We ran harmonic transition-state theory on r2SCAN+rVV10//rev-vdW-DF2 on the reaction Mo(CH2CHCH2)Cp(CO)2* + O* → Mo(CH2CHCH2)(CO)2* + cyclo[CH(O)CHCHCHCH]* on Mo(110) (remark: the same calculation in rev-vdW-DF2 missed its lab check on barriers; the saddle is only one stage's, and another may be higher; DFT didn't follow the whole path) and found that its 200 °C forward rate constant per site at unit coverages, log10(k/s⁻¹) is -26.0, its 300 °C forward rate constant per site at unit coverages, log10(k/s⁻¹) is -19.2, its 400 °C forward rate constant per site at unit coverages, log10(k/s⁻¹) is -14.5 and its log10 kb (s⁻¹ per site, unit coverages) at 300 °C is -9.7.

When the reaction dmap* + NH3* → Hdmap* + NH2* on Ni(111) (Hdmap: 1-dimethylamino-2-propanol, dmap: 1-dimethylamino-2-propoxide) is calculated with harmonic transition-state theory on rev-vdW-DF2 (remark: this method missed its lab check on barriers), the 200 °C forward rate constant per site at unit coverages, log10(k/s⁻¹) is 0.3, the 300 °C forward rate constant per site at unit coverages, log10(k/s⁻¹) is 2.3, the 400 °C forward rate constant per site at unit coverages, log10(k/s⁻¹) is 3.7 and the log10 kb (s⁻¹ per site, unit coverages) at 300 °C is 9.4.